At the r²SCAN+rVV10 level, LiZrCu4 [#216] shows a density of states within about 0.2 eV of the Fermi level of 0.556 states/eV per atom.
At the r²SCAN+D4 level, BaLa2S4 [#227] (remark: doubtful: it includes the strain energy of another functional's geometry) shows a formation energy of -2.49 eV/atom.
According to GGA-PBEsol, La2LuY3Bi6 [C2/m] has a bulk modulus of 57 GPa.
According to GGA-PBEsol, Hf4NbMo [#65] has a bulk modulus of 132 GPa.
At the HSE level, Ni2AlSi [#225] shows a volume of 11.2 Å³/atom.
According to HSE, LaAlO3 [Imma] has a theoretical smallest direct gap of 5.285 eV. When LaAlO3 (perovskite, R-3c) is measured, the band gap is 5.6 eV.
According to GGA-PBEsol, SrYIr4 [F-43m] has a volume of 18.0 Å³/atom.
At the r²SCAN level, Mg3ZnO2S2 [#5] (remark: without LO-TO splitting) shows a highest zone-center phonon of 515 cm-1.
According to EAM (force field), TiTaWPt [#216] has a longitudinal speed of sound in a polycrystal of 4.373 km/s, a transverse speed of sound in a polycrystal of 2.033 km/s and an elastic Debye temperature of 264.4 K.
At the HSE level, SnSi7 [Pmm2] shows a volume of 21.6 Å³/atom.
At the GGA-PBEsol level, Ag2CdSe4 [#88] (under 4 GPa pressure) (remark: doubtful: the cell's symmetry or starting geometry may have kept it from a lower structure; without LO-TO splitting) shows a highest zone-center phonon of 252 cm-1.
According to r²SCAN, SnHg4Se2Te3 [#8] (remark: without LO-TO splitting) has a highest zone-center phonon of 176 cm-1.
According to RPA@r²SCAN, WC-type RuB has a formation energy of -0.30 eV/atom.
According to vdW-DF2, Cs2PbH4 [#139] has a hole mass (harmonic mean over directions) of 0.121 m_e, a shear modulus (Hill average) of 9.63 GPa, a Young's modulus (Hill average) of 24.22 GPa, an elastic constant C11 of 37.69 GPa and an elastic constant C12 of 7.11 GPa.
At the GGA-PBEsol level, Ir3RhP4S4 [#146] shows an electron effective mass of 0.58 m_e.
At the vdW-DF3-opt2 level, defect chalcopyrite MgGa2Se4 shows a formation energy of -0.77 eV/atom.
At the LDA level, Sr3As2 [#164] shows a hole mass (harmonic mean over directions) of 0.241 m_e.
According to BLYP, Ti2Zn2C [#166] (remark: doubtful: it includes the strain energy of another functional's geometry) has a formation energy of -0.49 eV/atom.
At the r²SCAN+rVV10 level, Cu2CrS4 [#111] (+2% biaxial (001) strain at constant perpendicular cell length) shows an energy relative to the unstrained cell of 6.468 meV/atom and a mean in-plane stress, positive in tension of 2.499 GPa.
At the LDA level, Al2PtPd [#123] shows a density of states within about 0.2 eV of the Fermi level of 0.328 states/eV per atom and a mean Fermi velocity of 9.347 10⁵ m/s.
At the HLE16 level, Cs3KAg4O4 [#1] shows a hole mass (harmonic mean over directions) of 3.706 m_e.
According to GGA-PBEsol, BaSr2Zn3O6 [#5] has a bulk modulus of 97 GPa.
According to PBEsol+U, Au2CdGeSe2S2 [#1] has an electron effective mass of 0.52 m_e.
At the GGA-PBEsol level, ScAu4 [#87] (ε_[110] = +0.8%, uniaxial) shows a volume of 17.3 Å³/atom.